Calculated properties

Ni₁₀SnSb (space group No. 12) by DFT-HSE06 -> calculated E_gap 0.0 eV
WMnO₄ (space group No. 65) by DFT-r2SCAN -> calculated E_gap 0.0 eV